Computed values

At the HSE06 on r²SCAN geometries level, a Ga atom (neighbours O at 1.76, 1.83, 1.86 and 1.90 Å; nearest metal Ga at 2.71 Å; 3.0 Å from the defect) at an O vacancy (charge +2; the missing O was bonded to 3 Ga; nearest metals Ga at 2.1 Å, Ga at 2.4 Å, Ga at 3.0 Å, Ga at 3.2 Å and Ga at 3.5 Å) in a-Ga2O3 (remark: such values missed their lab check; a learned potential made the glass; the structure isn't a minimum in HSE06; includes a lasting rearrangement of the glass) shows a quadrupole coupling C_Q of ⁷¹Ga of -26.1 MHz and a field-gradient asymmetry η of 0.29.
At the r²SCAN level, a Ga atom (bonded to 4 O; 3.43 Å from the defect) at an O vacancy holding two H (charge +2; as one H on metal and a hydroxyl; the missing O was bonded to 2 In, 1 Ga and 1 Zn; nearest metals Ga at 1.9 Å, In at 2.2 Å, In at 2.6 Å, Zn at 2.6 Å and Zn at 3.5 Å) in low-density amorphous InGaZnO4 (4.75 g/cm³) (remark: such values missed their lab check; a learned potential made the glass) shows a quadrupole coupling C_Q of ⁷¹Ga of 21.4 MHz and a field-gradient asymmetry η of 0.72.
At the LAK on r²SCAN geometries level, a Ga atom (bonded to 4 O; 3.86 Å from the defect) at an O vacancy holding two H (charge +2; as one H on metal and a hydroxyl; the missing O was bonded to 1 In, 1 Ga and 1 Zn; nearest metals Ga at 2.1 Å, Zn at 2.5 Å, In at 2.7 Å, Zn at 3.3 Å and Ga at 3.5 Å) in amorphous multicomponent oxide with In, Ga and Zn cations in a mole ratio of 1:3:6 (remark: such values missed their lab check; a learned potential made the glass) shows a quadrupole coupling C_Q of ⁷¹Ga of -18.4 MHz.
At the HSE06 on r²SCAN geometries level, a Ga atom (bonded to 4 O; 3.96 Å from the defect) at an O vacancy holding one H (charge -1; as H on metal; the missing O was bonded to 1 In, 1 Ga and 1 Zn; nearest metals Zn at 1.8 Å, In at 2.3 Å, Ga at 2.8 Å, Zn at 3.2 Å and Ga at 3.5 Å) in amorphous multicomponent oxide with In, Ga and Zn cations in a mole ratio of 1:3:2 (remark: such values missed their lab check; a learned potential made the glass; metals trap two of the electrons, and in HSE06 such forms are almost never as stable as charge +1; includes a lasting rearrangement of the glass) shows a quadrupole coupling C_Q of ⁷¹Ga of -29.6 MHz.
At the LAK on r²SCAN geometries level, a Ga atom (bonded to 4 O at 1.81 to 1.88 Å) (the higher in coupling of 2 such) in amorphous multicomponent oxide with In, Ga and Zn cations in a mole ratio of 2:2:1 (defect-free, quenched sample 6) (remark: such values missed their lab check; a learned potential made the glass; the sign means little, as η is near 1) shows a quadrupole coupling C_Q of ⁷¹Ga of 14.3 MHz.
According to HSE06 on r²SCAN geometries, a Ga atom (bonded to 4 O; 3.29 Å from the defect) at interstitial H (charge -1; as H on metal; nearest metals Zn at 1.9 Å, In at 2.0 Å, In at 2.2 Å, Zn at 3.2 Å and Ga at 3.3 Å) in amorphous multicomponent oxide with In, Ga and Zn cations in a mole ratio of 5:1:6 (remark: such values missed their lab check; a learned potential made the glass; usually not the lowest form at this charge) has a quadrupole coupling C_Q of ⁷¹Ga of 18.6 MHz.
According to LAK on r²SCAN geometries, a Ga atom (bonded to 4 O; 3.07 Å from the defect) at an O vacancy holding one H (charge -1; as H on metal; the missing O was bonded to 1 In and 2 Ga; nearest metals Ga at 1.6 Å, Ga at 2.2 Å, In at 2.5 Å, Ga at 2.7 Å and Ga at 3.5 Å) in amorphous In-Ga-Zn oxide (In:Ga:Zn = 2:3:1) (remark: such values missed their lab check; a learned potential made the glass; it may ionize in a larger cell; metals trap two of the electrons, and in HSE06 such forms are almost never as stable as charge +1) has a quadrupole coupling C_Q of ⁷¹Ga of -26.0 MHz.
At the LAK on r²SCAN geometries level, a Ga atom (with a share of the trapped electrons; neighbours O at 1.89, 1.93, 2.01 and 2.31 Å; nearest metal Zn at 2.73 Å; 1.78 Å from the defect) at an O vacancy (charge 0; the missing O was bonded to 1 In, 1 Ga and 2 Zn; nearest metals In at 1.5 Å, Ga at 1.8 Å, Zn at 1.8 Å, Zn at 2.8 Å and Ga at 3.7 Å) in amorphous multicomponent oxide with In, Ga and Zn cations in a mole ratio of 2:1:1 (remark: such values missed their lab check; a learned potential made the glass) shows a quadrupole coupling C_Q of ⁷¹Ga of 19.3 MHz and a field-gradient asymmetry η of 0.66.
At the HSE06 on r²SCAN geometries level, a Ga atom (bonded to 4 O; 2.63 Å from the defect) at interstitial H (charge -1; as H on metal; nearest metals Zn at 1.7 Å, Zn at 1.7 Å, Zn at 2.6 Å, Ga at 2.6 Å and Zn at 3.4 Å) in amorphous oxide of Ga and Zn in the atomic ratio 1:2 (remark: such values missed their lab check; a learned potential made the glass; usually not the lowest form at this charge) shows a quadrupole coupling C_Q of ⁷¹Ga of -8.7 MHz.
According to r²SCAN, a Ga atom (bonded to 6 O; 2.85 Å from the defect) at interstitial H (charge +1; as a hydroxyl; nearest metals Ga at 2.3 Å, In at 2.5 Å, In at 2.5 Å, Ga at 2.7 Å and Ga at 2.9 Å) in amorphous oxide of In and Ga in the atomic ratio 1:2 (remark: such values missed their lab check; a learned potential made the glass) has a quadrupole coupling C_Q of ⁷¹Ga of 15.9 MHz and a field-gradient asymmetry η of 0.37.
At the r²SCAN level, a Ga atom (bonded to 4 O; 3.39 Å from the defect) at an O vacancy (charge 0; the missing O was bonded to 3 Ga; nearest metals Ga at 1.6 Å, Ga at 1.7 Å, Ga at 2.4 Å, Ga at 2.8 Å and Zn at 3.1 Å) in amorphous oxide of Ga and Zn in the atomic ratio 2:1 (remark: such values missed their lab check; a learned potential made the glass; includes a lasting rearrangement of the glass) shows a quadrupole coupling C_Q of ⁷¹Ga of 16.5 MHz and a field-gradient asymmetry η of 0.39.
According to LAK on r²SCAN geometries, a Ga atom (bonded to 4 O at 1.82 to 2.01 Å) in amorphous multicomponent oxide with In, Ga and Zn cations in a mole ratio of 3:2:1 (defect-free, quenched sample 1) (remark: such values missed their lab check; a learned potential made the glass; the sign means little, as η is near 1) has a quadrupole coupling C_Q of ⁷¹Ga of 23.6 MHz.